## Co6PdNi (Pmm2)
GGA-PBEsol results
theoretical band gap: 0.0 eV